Simulation summary

Pd-In compound Pd2In3 in P-3m1, +2.4% equibiaxial strain in (0001) | WC+SOC | density of states N(E) averaged over approximately EF ± 0.2 eV: 0.322 states/eV per atom
WIn2OF5 in I4mm | r2SCAN meta-GGA (remark: doubtful: the average over energy may be far from the value at the Fermi level itself, and can even change the other way) | density of states N(E) averaged over approximately EF ± 0.2 eV: 0.607 states/eV per atom
Ru4CuGa5 in P4/mmm | r2SCAN+SOC | density of states N(E) averaged over approximately EF ± 0.2 eV: 0.578 states/eV per atom
La-Ag-Pb-Al compound LaAgPb2Al in I-4m2 | GGA-PBEsol | density of states N(E) averaged over approximately EF ± 0.2 eV: 0.383 states/eV per atom